Relaxed structures from a DFT study of Zn at the Σ7 (111) twist grain boundary in fcc Cu

They can include metastable forms and reference structures, such as a clean host or a free molecule. Learned potentials proposed many of the starting structures, and made any amorphous part.

A periodic cell (Cu272Zn), relaxed in r2SCAN with the first 42 atoms held:
273
Lattice="10.0342 5.7932 0 -10.0342 5.7932 0 0.9193 1.8469 27.0566" pbc="T T T"
Cu -2.649 2.04 0.041
Cu -4.966 2.892 0.038
Cu 1.723 2.892 0.038
Cu -0.711 3.716 0.015
Cu 5.978 3.716 0.015
Cu -7.898 6.226 0.034
Cu -1.209 6.226 0.034
Cu 5.481 6.226 0.034
Cu -5.994 7.833 0.041
Cu 0.696 7.833 0.041
Cu -1.621 8.685 0.038
Cu 2.634 9.509 0.015
Cu -0.296 1.278 0.087
Cu -3.052 4.601 0.088
Cu 3.637 4.601 0.088
Cu -5.489 5.315 0.107
Cu 1.201 5.315 0.107
Cu 7.89 5.315 0.107
Cu -3.64 7.071 0.087
Cu 3.049 7.071 0.087
Cu 0.293 10.394 0.088
Cu 1.228 2.668 24.914
Cu -2.705 5.989 24.91
Cu 3.984 5.988 24.91
Cu -4.551 7.746 24.891
Cu 2.138 7.746 24.891
Cu 8.828 7.746 24.891
Cu -2.117 8.461 24.914
Cu 4.572 8.461 24.914
Cu 0.64 11.782 24.91
Cu 3.565 3.552 24.982
Cu -0.69 4.374 24.962
Cu -5.063 5.232 24.956
Cu 1.626 5.232 24.956
Cu -6.964 6.836 24.963
Cu -0.274 6.836 24.963
Cu 6.415 6.836 24.963
Cu 0.22 9.345 24.982
Cu 6.91 9.345 24.982
Cu -4.034 10.167 24.962
Cu 2.655 10.167 24.962
Cu -1.718 11.024 24.956
Cu 2.634 1.785 2.119
Cu 0.251 2.63 2.111
Cu -2.137 3.433 2.108
Cu 4.552 3.433 2.109
Cu -4.52 4.264 2.134
Cu 2.169 4.263 2.134
Cu -6.939 5.095 2.115
Cu -0.249 5.095 2.115
Cu 6.44 5.095 2.115
Cu -9.315 5.94 2.13
Cu -2.625 5.941 2.13
Cu 4.065 5.94 2.13
Cu -5.021 6.748 2.133
Cu 1.669 6.748 2.133
Cu 8.358 6.748 2.134
Cu -0.711 7.578 2.12
Cu 5.979 7.578 2.12
Cu -3.093 8.423 2.111
Cu 3.596 8.423 2.111
Cu 1.207 9.226 2.108
Cu -1.176 10.057 2.135
Cu 1.2 1.512 4.183
Cu -1.186 2.335 4.181
Cu -3.573 3.159 4.184
Cu 3.116 3.158 4.184
Cu -5.967 3.992 4.182
Cu 0.723 3.992 4.183
Cu -1.669 4.816 4.18
Cu 5.02 4.816 4.18
Cu -4.055 5.646 4.189
Cu 2.635 5.645 4.19
Cu 9.324 5.645 4.191
Cu -6.448 6.47 4.184
Cu 0.242 6.47 4.185
Cu 6.931 6.47 4.185
Cu -2.144 7.305 4.183
Cu 4.546 7.305 4.183
Cu -4.53 8.128 4.181
Cu 2.159 8.128 4.18
Cu -0.228 8.952 4.185
Cu -2.622 9.786 4.183
Cu 1.675 10.609 4.179
Cu -0.234 1.229 6.247
Cu 1.677 2.882 6.246
Cu -0.713 3.711 6.245
Cu -3.101 4.536 6.246
Cu 3.588 4.535 6.247
Cu -5.489 5.365 6.247
Cu 1.2 5.365 6.249
Cu 7.889 5.365 6.25
Cu -7.881 6.193 6.243
Cu -1.19 6.193 6.244
Cu 5.499 6.192 6.244
Cu -3.578 7.022 6.246
Cu 3.111 7.021 6.245
Cu -5.967 7.846 6.248
Cu 0.723 7.846 6.248
Cu 7.412 7.846 6.248
Cu -1.667 8.675 6.247
Cu 5.022 8.675 6.244
Cu -4.058 9.504 6.246
Cu 2.632 9.504 6.243
Cu 0.243 10.329 6.247
Cu 0.238 2.606 8.309
Cu -2.149 3.429 8.312
Cu 4.54 3.429 8.313
Cu -4.535 4.253 8.306
Cu 2.153 4.252 8.31
Cu -6.923 5.088 8.304
Cu -0.232 5.087 8.308
Cu 6.457 5.087 8.309
Cu -2.623 5.913 8.303
Cu 4.064 5.911 8.303
Cu -5.01 6.742 8.312
Cu 1.679 6.74 8.312
Cu 8.368 6.742 8.314
Cu -7.403 7.566 8.309
Cu -0.712 7.565 8.311
Cu 5.976 7.565 8.309
Cu -3.107 8.399 8.31
Cu 3.582 8.398 8.305
Cu 1.196 9.222 8.311
Cu -1.191 10.046 8.311
Cu 0.719 11.706 8.303
Cu 1.185 1.502 10.359
Cu -1.197 2.331 10.386
Cu -3.585 3.136 10.378
Cu 3.102 3.136 10.384
Cu 0.72 3.98 10.376
Cu -1.659 4.809 10.361
Cu 5.029 4.808 10.362
Cu -4.053 5.618 10.36
Cu 2.634 5.616 10.364
Cu -6.432 6.464 10.373
Cu 0.259 6.461 10.379
Cu 6.947 6.463 10.378
Cu -2.158 7.295 10.36
Cu 4.53 7.292 10.355
Cu -4.543 8.123 10.386
Cu 2.147 8.121 10.38
Cu -0.241 8.929 10.383
Cu -2.625 9.774 10.375
Cu 4.065 9.774 10.364
Cu 1.684 10.603 10.357
Cu -0.711 11.411 10.365
Cu -3.042 4.488 12.408
Cu 3.649 4.49 12.412
Cu -5.472 5.342 12.442
Cu -7.878 6.238 12.384
Cu -1.191 6.24 12.388
Cu 5.502 6.243 12.387
Cu -3.626 6.957 12.407
Cu 3.065 6.956 12.404
Cu 9.756 6.953 12.408
Cu 4.981 8.664 12.439
Cu 2.65 9.509 12.434
Cu 0.303 10.278 12.411
Cu 1.628 2.872 12.458
Cu -0.688 3.723 12.456
Cu 1.22 5.332 12.464
Cu 7.908 5.333 12.461
Cu -5.973 7.847 12.478
Cu 0.717 7.84 12.478
Cu 7.413 7.844 12.478
Cu -1.717 8.667 12.456
Cu -4.033 9.516 12.453
Cu 0.262 1.646 14.646
Cu 2.63 2.392 14.601
Cu -1.744 3.252 14.591
Cu 0.691 4.073 14.573
Cu 3.027 4.947 14.639
Cu -3.641 4.966 14.64
Cu -5.496 6.59 14.587
Cu 1.187 6.579 14.592
Cu 7.876 6.577 14.589
Cu -3.073 7.437 14.644
Cu 3.61 7.412 14.65
Cu -0.716 8.184 14.598
Cu 5.981 8.171 14.594
Cu -5.087 9.046 14.589
Cu 1.589 9.045 14.584
Cu -2.653 9.867 14.569
Zn 4.036 9.867 14.557
Cu -0.319 10.75 14.635
Cu -1.221 5.676 14.666
Cu 5.46 5.669 14.663
Cu 2.098 11.481 14.668
Cu -0.269 2.997 16.672
Cu 2.119 3.8 16.669
Cu -2.184 4.628 16.695
Cu 4.502 4.629 16.693
Cu -6.462 5.469 16.682
Cu 0.231 5.46 16.677
Cu 6.921 5.462 16.672
Cu -4.081 6.307 16.688
Cu 2.606 6.301 16.69
Cu 9.298 6.304 16.686
Cu -8.379 7.118 16.695
Cu -1.688 7.114 16.692
Cu 5.003 7.112 16.694
Cu -5.996 7.946 16.678
Cu 0.693 7.941 16.678
Cu 7.387 7.942 16.678
Cu -3.615 8.791 16.668
Cu 3.071 8.783 16.678
Cu -1.224 9.591 16.664
Cu 5.473 9.591 16.674
Cu 1.156 10.421 16.694
Cu 1.17 2.711 18.744
Cu 3.557 3.534 18.748
Cu -0.738 4.365 18.747
Cu 5.951 4.366 18.743
Cu -5.035 5.191 18.744
Cu 1.654 5.191 18.745
Cu -0.26 6.843 18.748
Cu 6.431 6.844 18.747
Cu -4.562 7.679 18.743
Cu 2.126 7.677 18.746
Cu 8.819 7.677 18.743
Cu -2.176 8.503 18.739
Cu 4.515 8.503 18.743
Cu 0.212 9.325 18.747
Cu 2.607 10.159 18.746
Cu -1.69 10.984 18.74
Cu -3.13 3.531 18.75
Cu -2.65 6.018 18.752
Cu 4.039 6.019 18.752
Cu -6.949 6.847 18.75
Cu 0.696 11.811 18.751
Cu -1.696 3.259 20.813
Cu 0.698 4.094 20.81
Cu -3.605 4.916 20.815
Cu 3.085 4.917 20.816
Cu -1.218 5.74 20.813
Cu 5.472 5.741 20.812
Cu -5.52 6.575 20.809
Cu 1.168 6.575 20.81
Cu 7.859 6.575 20.808
Cu -3.13 7.401 20.804
Cu 3.56 7.401 20.806
Cu 10.25 7.401 20.806
Cu -7.433 8.229 20.815
Cu -0.745 8.228 20.813
Cu 5.945 8.228 20.814
Cu -5.041 9.054 20.811
Cu 1.648 9.054 20.812
Cu -2.647 9.887 20.807
Cu 4.043 9.887 20.81
Cu -0.26 10.709 20.814
Cu 2.127 11.534 20.813
Cu -0.247 2.997 22.862
Cu 2.135 3.827 22.889
Cu -2.164 4.63 22.886
Cu 4.525 4.63 22.886
Cu 0.217 5.476 22.877
Cu 6.906 5.476 22.876
Cu -4.092 6.305 22.864
Cu 2.597 6.305 22.864
Cu -8.386 7.114 22.868
Cu -1.697 7.114 22.868
Cu 4.993 7.114 22.868
Cu -6.009 7.958 22.881
Cu 0.679 7.958 22.881
Cu 7.369 7.957 22.881
Cu -3.591 8.791 22.861
Cu 3.098 8.79 22.863
Cu -1.21 9.62 22.887
Cu 5.48 9.62 22.889
Cu 1.18 10.424 22.886
Cu 3.562 11.269 22.877
Cu -0.747 12.098 22.863

A periodic cell (Cu272Zn), relaxed in r2SCAN with the first 42 atoms held:
273
Lattice="10.0342 5.7932 0 -10.0342 5.7932 0 0.9193 1.8469 27.0566" pbc="T T T"
Cu -2.649 2.04 0.041
Cu -4.966 2.892 0.038
Cu 1.723 2.892 0.038
Cu -0.711 3.716 0.015
Cu 5.978 3.716 0.015
Cu -7.898 6.226 0.034
Cu -1.209 6.226 0.034
Cu 5.481 6.226 0.034
Cu -5.994 7.833 0.041
Cu 0.696 7.833 0.041
Cu -1.621 8.685 0.038
Cu 2.634 9.509 0.015
Cu -0.296 1.278 0.087
Cu -3.052 4.601 0.088
Cu 3.637 4.601 0.088
Cu -5.489 5.315 0.107
Cu 1.201 5.315 0.107
Cu 7.89 5.315 0.107
Cu -3.64 7.071 0.087
Cu 3.049 7.071 0.087
Cu 0.293 10.394 0.088
Cu 1.228 2.668 24.914
Cu -2.705 5.989 24.91
Cu 3.984 5.988 24.91
Cu -4.551 7.746 24.891
Cu 2.138 7.746 24.891
Cu 8.828 7.746 24.891
Cu -2.117 8.461 24.914
Cu 4.572 8.461 24.914
Cu 0.64 11.782 24.91
Cu 3.565 3.552 24.982
Cu -0.69 4.374 24.962
Cu -5.063 5.232 24.956
Cu 1.626 5.232 24.956
Cu -6.964 6.836 24.963
Cu -0.274 6.836 24.963
Cu 6.415 6.836 24.963
Cu 0.22 9.345 24.982
Cu 6.91 9.345 24.982
Cu -4.034 10.167 24.962
Cu 2.655 10.167 24.962
Cu -1.718 11.024 24.956
Cu 2.634 1.785 2.12
Cu 0.252 2.63 2.111
Cu -2.137 3.433 2.108
Cu 4.552 3.433 2.109
Cu -4.52 4.264 2.134
Cu 2.169 4.263 2.134
Cu -6.938 5.096 2.115
Cu -0.249 5.095 2.115
Cu 6.44 5.095 2.116
Cu -9.314 5.941 2.13
Cu -2.625 5.941 2.13
Cu 4.065 5.941 2.13
Cu -5.02 6.749 2.133
Cu 1.669 6.748 2.133
Cu 8.358 6.748 2.133
Cu -0.711 7.578 2.119
Cu 5.979 7.578 2.12
Cu -3.093 8.423 2.111
Cu 3.597 8.423 2.111
Cu 1.207 9.227 2.108
Cu -1.176 10.057 2.134
Cu 1.201 1.512 4.183
Cu -1.186 2.335 4.181
Cu -3.573 3.159 4.184
Cu 3.117 3.159 4.185
Cu -5.966 3.993 4.182
Cu 0.723 3.992 4.183
Cu -1.669 4.816 4.18
Cu 5.02 4.816 4.181
Cu -4.054 5.646 4.19
Cu 2.635 5.645 4.19
Cu 9.324 5.645 4.189
Cu -6.447 6.471 4.185
Cu 0.242 6.47 4.184
Cu 6.932 6.47 4.186
Cu -2.143 7.305 4.183
Cu 4.546 7.306 4.183
Cu -4.53 8.129 4.181
Cu 2.16 8.129 4.18
Cu -0.228 8.952 4.184
Cu -2.622 9.786 4.183
Cu 1.675 10.61 4.179
Cu -0.234 1.229 6.246
Cu 1.678 2.882 6.247
Cu -0.712 3.711 6.245
Cu -3.1 4.536 6.246
Cu 3.588 4.536 6.248
Cu -5.488 5.366 6.248
Cu 1.201 5.365 6.248
Cu 7.89 5.365 6.249
Cu -7.88 6.193 6.243
Cu -1.19 6.193 6.244
Cu 5.499 6.193 6.245
Cu -3.578 7.023 6.247
Cu 3.112 7.022 6.245
Cu -5.966 7.847 6.249
Cu 0.723 7.846 6.246
Cu 7.412 7.847 6.248
Cu -1.667 8.676 6.247
Cu 5.023 8.676 6.246
Cu -4.057 9.505 6.246
Cu 2.632 9.505 6.243
Cu 0.243 10.329 6.245
Cu 0.238 2.606 8.309
Cu -2.148 3.43 8.312
Cu 4.54 3.43 8.314
Cu -4.533 4.254 8.308
Cu 2.154 4.252 8.31
Cu -6.921 5.089 8.306
Cu -0.232 5.087 8.307
Cu 6.457 5.088 8.309
Cu -2.623 5.913 8.304
Cu 4.065 5.913 8.304
Cu -5.009 6.742 8.313
Cu 1.68 6.741 8.311
Cu 8.368 6.743 8.313
Cu -7.402 7.566 8.311
Cu -0.712 7.565 8.309
Cu 5.977 7.566 8.31
Cu -3.106 8.4 8.31
Cu 3.584 8.4 8.306
Cu 1.196 9.223 8.308
Cu -1.191 10.046 8.309
Cu 0.72 11.707 8.301
Cu 1.186 1.5 10.359
Cu -1.197 2.331 10.386
Cu -3.584 3.137 10.382
Cu 3.103 3.135 10.385
Cu 0.721 3.979 10.374
Cu -1.659 4.809 10.362
Cu 5.03 4.811 10.363
Cu -4.052 5.619 10.364
Cu 2.635 5.617 10.363
Cu -6.43 6.463 10.377
Cu 0.259 6.46 10.374
Cu 6.948 6.464 10.379
Cu -2.157 7.295 10.359
Cu 4.531 7.296 10.359
Cu -4.541 8.125 10.387
Cu 2.147 8.124 10.378
Cu -0.242 8.929 10.378
Cu -2.625 9.775 10.375
Cu 4.07 9.776 10.367
Cu 1.685 10.604 10.354
Cu -0.712 11.413 10.361
Cu -3.039 4.488 12.412
Cu 3.649 4.49 12.411
Cu -7.877 6.241 12.385
Cu -1.188 6.24 12.387
Cu 5.502 6.244 12.389
Cu -3.624 6.958 12.406
Cu 3.066 6.958 12.403
Cu 9.754 6.955 12.408
Cu 2.663 9.521 12.431
Cu 0.299 10.284 12.398
Cu 1.629 2.872 12.456
Cu -0.687 3.722 12.454
Cu -5.468 5.336 12.459
Cu 1.221 5.33 12.459
Cu 7.908 5.333 12.463
Cu -5.971 7.845 12.48
Cu 0.715 7.838 12.467
Cu 7.41 7.845 12.479
Cu -1.718 8.667 12.454
Cu 4.977 8.669 12.453
Cu -4.034 9.517 12.454
Cu 0.266 1.642 14.646
Cu 2.631 2.396 14.599
Cu -1.744 3.251 14.59
Cu 0.69 4.07 14.571
Cu -3.657 4.958 14.638
Cu 3.03 4.951 14.637
Cu -5.505 6.58 14.59
Cu 1.178 6.564 14.59
Cu 7.867 6.582 14.591
Cu -3.083 7.431 14.647
Cu 3.627 7.42 14.645
Cu -0.728 8.174 14.598
Cu 5.977 8.187 14.599
Cu -5.088 9.043 14.589
Zn 1.602 9.045 14.579
Cu -2.656 9.864 14.569
Cu 4.046 9.869 14.568
Cu -0.327 10.762 14.629
Cu -1.233 5.67 14.665
Cu 5.461 5.669 14.664
Cu 2.117 11.486 14.67
Cu -0.271 2.998 16.671
Cu 2.119 3.8 16.667
Cu -2.189 4.627 16.695
Cu 4.502 4.627 16.692
Cu -6.458 5.462 16.676
Cu 0.227 5.459 16.676
Cu 6.921 5.46 16.673
Cu -4.084 6.303 16.687
Cu 2.608 6.302 16.687
Cu 9.296 6.307 16.687
Cu -8.378 7.119 16.695
Cu -1.691 7.111 16.694
Cu 5.006 7.112 16.694
Cu -5.996 7.944 16.677
Cu 0.69 7.937 16.686
Cu 7.385 7.942 16.679
Cu -3.615 8.788 16.669
Cu 3.083 8.786 16.679
Cu -1.225 9.592 16.664
Cu 5.467 9.591 16.667
Cu 1.155 10.429 16.701
Cu 1.169 2.712 18.742
Cu -3.132 3.531 18.749
Cu 3.556 3.533 18.746
Cu -0.74 4.365 18.746
Cu 5.952 4.365 18.743
Cu -5.036 5.189 18.743
Cu 1.653 5.192 18.743
Cu -6.949 6.844 18.748
Cu 6.432 6.843 18.748
Cu -4.562 7.678 18.742
Cu 2.128 7.678 18.746
Cu 8.818 7.679 18.744
Cu -2.175 8.503 18.74
Cu 4.517 8.501 18.745
Cu 0.212 9.325 18.749
Cu 2.606 10.158 18.747
Cu -1.689 10.984 18.741
Cu -2.652 6.017 18.752
Cu 4.04 6.018 18.751
Cu -0.261 6.843 18.751
Cu 0.694 11.814 18.754
Cu -1.697 3.26 20.812
Cu 0.697 4.094 20.809
Cu -3.605 4.915 20.815
Cu 3.085 4.916 20.814
Cu -1.219 5.74 20.814
Cu 5.472 5.74 20.812
Cu -5.521 6.575 20.808
Cu 1.168 6.575 20.81
Cu 7.859 6.575 20.809
Cu -3.13 7.401 20.804
Cu 3.56 7.4 20.806
Cu 10.249 7.402 20.806
Cu -7.434 8.228 20.813
Cu -0.745 8.228 20.814
Cu 5.946 8.227 20.815
Cu -5.041 9.054 20.81
Cu 1.648 9.053 20.814
Cu -2.647 9.887 20.807
Cu 4.042 9.886 20.809
Cu -0.259 10.709 20.815
Cu 2.127 11.534 20.813
Cu -0.247 2.998 22.862
Cu 2.135 3.827 22.888
Cu -2.165 4.63 22.886
Cu 4.525 4.63 22.885
Cu 0.216 5.476 22.877
Cu 6.906 5.476 22.876
Cu -4.092 6.305 22.863
Cu 2.597 6.305 22.864
Cu -8.386 7.114 22.868
Cu -1.697 7.114 22.868
Cu 4.993 7.113 22.868
Cu -6.009 7.958 22.881
Cu 0.679 7.958 22.882
Cu 7.37 7.958 22.882
Cu -3.592 8.791 22.861
Cu 3.098 8.79 22.863
Cu -1.21 9.62 22.888
Cu 5.48 9.62 22.888
Cu 1.18 10.424 22.887
Cu 3.562 11.269 22.877
Cu -0.747 12.098 22.864

A periodic cell (Cu272Zn), relaxed in r2SCAN with the first 42 atoms held:
273
Lattice="10.0342 5.7932 0 -10.0342 5.7932 0 0.9193 1.8469 27.0566" pbc="T T T"
Cu -2.649 2.04 0.041
Cu -4.966 2.892 0.038
Cu 1.723 2.892 0.038
Cu -0.711 3.716 0.015
Cu 5.978 3.716 0.015
Cu -7.898 6.226 0.034
Cu -1.209 6.226 0.034
Cu 5.481 6.226 0.034
Cu -5.994 7.833 0.041
Cu 0.696 7.833 0.041
Cu -1.621 8.685 0.038
Cu 2.634 9.509 0.015
Cu -0.296 1.278 0.087
Cu -3.052 4.601 0.088
Cu 3.637 4.601 0.088
Cu -5.489 5.315 0.107
Cu 1.201 5.315 0.107
Cu 7.89 5.315 0.107
Cu -3.64 7.071 0.087
Cu 3.049 7.071 0.087
Cu 0.293 10.394 0.088
Cu 1.228 2.668 24.914
Cu -2.705 5.989 24.91
Cu 3.984 5.988 24.91
Cu -4.551 7.746 24.891
Cu 2.138 7.746 24.891
Cu 8.828 7.746 24.891
Cu -2.117 8.461 24.914
Cu 4.572 8.461 24.914
Cu 0.64 11.782 24.91
Cu 3.565 3.552 24.982
Cu -0.69 4.374 24.962
Cu -5.063 5.232 24.956
Cu 1.626 5.232 24.956
Cu -6.964 6.836 24.963
Cu -0.274 6.836 24.963
Cu 6.415 6.836 24.963
Cu 0.22 9.345 24.982
Cu 6.91 9.345 24.982
Cu -4.034 10.167 24.962
Cu 2.655 10.167 24.962
Cu -1.718 11.024 24.956
Cu 2.633 1.784 2.119
Cu 0.251 2.629 2.112
Cu -2.137 3.433 2.109
Cu 4.552 3.433 2.108
Cu -4.52 4.263 2.134
Cu 2.169 4.263 2.134
Cu -6.939 5.095 2.115
Cu -0.249 5.095 2.115
Cu 6.44 5.095 2.116
Cu -9.315 5.94 2.131
Cu -2.625 5.94 2.13
Cu 4.064 5.94 2.13
Cu -5.021 6.748 2.133
Cu 1.669 6.748 2.133
Cu 8.358 6.748 2.134
Cu -0.711 7.578 2.12
Cu 5.979 7.577 2.12
Cu -3.093 8.423 2.111
Cu 3.596 8.422 2.111
Cu 1.207 9.226 2.108
Cu -1.176 10.056 2.135
Cu 1.2 1.511 4.183
Cu -1.186 2.334 4.182
Cu -3.573 3.158 4.184
Cu 3.116 3.158 4.184
Cu -5.967 3.991 4.182
Cu 0.722 3.992 4.183
Cu -1.67 4.815 4.18
Cu 5.02 4.815 4.18
Cu -4.055 5.644 4.189
Cu 2.634 5.644 4.19
Cu 9.324 5.644 4.191
Cu -6.448 6.469 4.184
Cu 0.242 6.469 4.184
Cu 6.931 6.469 4.186
Cu -2.144 7.305 4.183
Cu 4.545 7.304 4.183
Cu -4.531 8.128 4.181
Cu 2.159 8.127 4.181
Cu -0.228 8.951 4.185
Cu -2.622 9.785 4.184
Cu 1.675 10.608 4.18
Cu -0.234 1.227 6.247
Cu 1.676 2.881 6.245
Cu -0.714 3.71 6.245
Cu -3.102 4.535 6.246
Cu 3.587 4.534 6.247
Cu -5.49 5.364 6.247
Cu 1.2 5.364 6.248
Cu -7.881 6.191 6.244
Cu -1.19 6.192 6.243
Cu 5.499 6.191 6.245
Cu -3.579 7.021 6.246
Cu 3.111 7.02 6.245
Cu -5.968 7.845 6.247
Cu 0.723 7.845 6.248
Cu 7.412 7.845 6.249
Cu -1.668 8.675 6.247
Cu 5.022 8.674 6.246
Cu -4.058 9.503 6.246
Cu 2.632 9.503 6.245
Cu 0.243 10.328 6.248
Cu 7.889 5.364 6.251
Cu 0.236 2.605 8.309
Cu -2.151 3.428 8.314
Cu 4.538 3.427 8.313
Cu -4.536 4.251 8.309
Cu 2.152 4.251 8.31
Cu -6.922 5.086 8.307
Cu -0.233 5.087 8.308
Cu 6.456 5.085 8.31
Cu -2.623 5.912 8.3
Cu 4.064 5.909 8.303
Cu -5.011 6.74 8.312
Cu 1.679 6.739 8.312
Cu 8.368 6.741 8.315
Cu -7.405 7.566 8.308
Cu -0.712 7.565 8.31
Cu 5.976 7.564 8.311
Cu -3.107 8.398 8.309
Cu 3.582 8.395 8.306
Cu 1.196 9.221 8.313
Cu -1.191 10.044 8.312
Cu 0.719 11.704 8.304
Cu 1.181 1.502 10.358
Cu -1.2 2.33 10.387
Cu -3.587 3.133 10.386
Cu 3.1 3.135 10.384
Cu 0.718 3.98 10.375
Cu -1.659 4.808 10.361
Cu 5.028 4.805 10.361
Cu -4.049 5.617 10.357
Cu 2.633 5.614 10.364
Cu -6.439 6.466 10.37
Cu 0.26 6.46 10.377
Cu 6.947 6.46 10.379
Cu -2.156 7.293 10.357
Cu 4.529 7.288 10.359
Cu -4.544 8.124 10.384
Cu 2.146 8.119 10.384
Cu -0.242 8.926 10.384
Cu -2.625 9.772 10.376
Cu 4.061 9.765 10.367
Cu 1.682 10.6 10.362
Cu -0.712 11.409 10.366
Cu -3.024 4.481 12.418
Cu 3.648 4.49 12.411
Cu -7.899 6.244 12.387
Cu -1.186 6.238 12.386
Cu 5.502 6.232 12.385
Cu -3.614 6.964 12.403
Cu 3.062 6.951 12.407
Cu 9.746 6.954 12.409
Cu 0.299 10.276 12.411
Cu 1.628 2.873 12.458
Cu -0.683 3.717 12.455
Zn -5.474 5.331 12.474
Cu 1.218 5.331 12.463
Cu 7.906 5.33 12.463
Cu 0.716 7.838 12.48
Cu 7.407 7.838 12.482
Cu -5.975 7.852 12.485
Cu 4.971 8.647 12.459
Cu -1.715 8.666 12.457
Cu -4.033 9.514 12.456
Cu 2.648 9.501 12.454
Cu 0.271 1.639 14.644
Cu 2.632 2.396 14.603
Cu -1.742 3.249 14.589
Cu 0.691 4.073 14.572
Cu -3.655 4.953 14.649
Cu 3.029 4.956 14.637
Cu -5.501 6.587 14.612
Cu 1.184 6.578 14.591
Cu 7.876 6.577 14.592
Cu -3.076 7.434 14.647
Cu 3.611 7.428 14.647
Cu -0.714 8.184 14.6
Cu 5.977 8.183 14.603
Cu -5.086 9.047 14.593
Cu 1.599 9.043 14.593
Cu -2.652 9.866 14.571
Cu 4.034 9.856 14.588
Cu -0.312 10.75 14.637
Cu -1.231 5.672 14.664
Cu 5.46 5.675 14.665
Cu 2.118 11.468 14.668
Cu -0.268 2.994 16.669
Cu 2.12 3.8 16.668
Cu -2.185 4.626 16.696
Cu 4.502 4.63 16.693
Cu -6.459 5.46 16.681
Cu 0.23 5.46 16.674
Cu 6.92 5.461 16.673
Cu -4.081 6.304 16.693
Cu 2.607 6.303 16.687
Cu 9.299 6.303 16.685
Cu -8.376 7.114 16.693
Cu -1.688 7.113 16.692
Cu 5.002 7.115 16.693
Cu -5.996 7.947 16.685
Cu 0.693 7.941 16.679
Cu 7.385 7.942 16.679
Cu -3.615 8.789 16.671
Cu 3.073 8.786 16.675
Cu -1.224 9.591 16.665
Cu 5.466 9.591 16.672
Cu 1.158 10.42 16.694
Cu 1.171 2.709 18.741
Cu -3.131 3.531 18.749
Cu 3.557 3.533 18.749
Cu -0.737 4.364 18.745
Cu 5.951 4.365 18.744
Cu -5.034 5.19 18.747
Cu 1.654 5.19 18.743
Cu -6.948 6.843 18.75
Cu -0.259 6.842 18.747
Cu 6.431 6.843 18.747
Cu -4.561 7.678 18.745
Cu 2.127 7.677 18.744
Cu 8.819 7.677 18.743
Cu -2.174 8.502 18.74
Cu 4.515 8.502 18.743
Cu 0.212 9.324 18.747
Cu 2.606 10.158 18.747
Cu -1.69 10.983 18.741
Cu -2.649 6.017 18.752
Cu 4.04 6.018 18.751
Cu 0.695 11.81 18.75
Cu -1.696 3.259 20.811
Cu 0.699 4.093 20.808
Cu -3.604 4.915 20.816
Cu 3.085 4.916 20.815
Cu -1.217 5.739 20.813
Cu 5.472 5.74 20.812
Cu -5.52 6.575 20.811
Cu 1.169 6.574 20.809
Cu 7.859 6.574 20.808
Cu -3.129 7.4 20.805
Cu 3.56 7.4 20.805
Cu 10.25 7.4 20.805
Cu -7.433 8.228 20.814
Cu -0.744 8.227 20.813
Cu 5.946 8.227 20.814
Cu -5.041 9.053 20.812
Cu 1.648 9.053 20.812
Cu -2.647 9.886 20.807
Cu 4.043 9.886 20.81
Cu -0.26 10.709 20.814
Cu 2.127 11.533 20.813
Cu -0.246 2.997 22.861
Cu 2.135 3.827 22.889
Cu -2.164 4.63 22.886
Cu 4.525 4.63 22.886
Cu 0.217 5.475 22.877
Cu 6.906 5.475 22.876
Cu -4.091 6.305 22.864
Cu 2.598 6.305 22.864
Cu -8.386 7.114 22.868
Cu -1.697 7.113 22.868
Cu 4.993 7.114 22.868
Cu -6.009 7.958 22.882
Cu 0.68 7.958 22.881
Cu 7.369 7.957 22.881
Cu -3.591 8.79 22.862
Cu 3.098 8.79 22.862
Cu -1.21 9.62 22.887
Cu 5.48 9.62 22.889
Cu 1.18 10.423 22.886
Cu 3.561 11.268 22.877
Cu -0.747 12.098 22.863
